First-principles data

crystal  symmetry  system  method  lowest optical phonon frequency at Γ (imaginary shown as negative) [cm-1]
CsMgAgS2  Cmme  -3% biaxial strain in the (010) plane  PET-OMAD-S+D3(BJ) (machine-learned potential)  15.57
VF2Cl2  P2/c  at 4.5 GPa  r2SCAN+D3(BJ)  89.27
TiIr  Cmmm  -0.75% biaxial strain in the (001) plane  hybrid DFT (HSE06)  108.8
ScMoN3  Ama2  +3% biaxial strain in the (100) plane  hybrid DFT (HSE06)  60.34
Ag3In2GaTe6  C2  -  DFT (r2SCAN)  30.03
MgCdSi2As4  I-4  +2.4% uniaxial strain along [110], other dimensions held  DFT (PBEsol)  57.92
Au6AgPd  Cmmm  -  PET-MAD-S 1.6 (machine-learned potential)  57.54
CsIrO2  R-3m  -  SevenNet-l3i5 (machine-learned potential)  59.76
Zn2SbBr  I-42d  -  PET-MAD-S 1.6 (machine-learned potential)  32.95
SrScIr4  F-43m  -  DFT (PBEsol)  67.30
ZnTeO4  P2/c  +3.6% biaxial strain in the (010) plane, other dimensions held  hybrid DFT (HSE06)  78.60
HfZrIr2As2  P-4m2  -  hybrid DFT (HSE06)  109.4